With rSCAN, we obtain for a neutral V_As center (site 1 of 3) in trimagnesium diarsenide (Mg3As2) (P4_2/nmc) (supercell size: 40 atoms) a net spin moment of the cell of 1 μB and a largest spin moment on one atom of 0.037 μB.